Computed values

HSE06 hybrid DFT predicts that trigonal BaCa2P2 in P-3m1, No. 164 has a theoretical VBM–CBM gap of 2.2 eV.